Computed values

monolayer HfNI stacked on monolayer In2Se3-tet
functional: r²SCAN+rVV10
binding energy: 13.47 meV/Å²
spacing: 3.669 Å
interface dipole: -0.074 eV